First-principles data

| Crystal | Space group | Case | Theory | Result |
|---|---|---|---|---|
| tetragonal Cd<sub>5</sub>TeS<sub>4</sub> | I-4m2 | electron carriers | HSE06 + spin-orbit coupling | Seebeck coefficient at 300 K (doping 1e+18 per cm³) -254 μV/K; Seebeck coefficient at 300 K (doping 1e+19 per cm³) -94 μV/K; Seebeck coefficient at 300 K (doping 1e+20 per cm³) -25 μV/K |
| tetragonal Cu<sub>2</sub>MgSiS<sub>4</sub> | I-42m | holes | HSE06 + spin-orbit coupling | Seebeck coefficient at 300 K (doping 1e+18 per cm³) 574 μV/K; Seebeck coefficient at 300 K (doping 1e+19 per cm³) 378 μV/K; Seebeck coefficient at 300 K (doping 1e+20 per cm³) 199 μV/K; Seebeck coefficient at 300 K (doping 1e+21 per cm³) 92 μV/K |
| CaSc2S4 | Pnma | holes | r2SCAN + spin-orbit coupling | Seebeck coefficient at 300 K (doping 1e+18 per cm³) 501 μV/K; Seebeck coefficient at 300 K (doping 1e+19 per cm³) 304 μV/K; Seebeck coefficient at 300 K (doping 1e+20 per cm³) 124 μV/K; Seebeck coefficient at 300 K (doping 1e+21 per cm³) 42 μV/K |
| SrC2-II | C2/c | electrons | r2SCAN + spin-orbit coupling | Seebeck coefficient at 300 K (doping 1e+18 per cm³) -428 μV/K; Seebeck coefficient at 300 K (doping 1e+19 per cm³) -236 μV/K; Seebeck coefficient at 300 K (doping 1e+20 per cm³) -81 μV/K |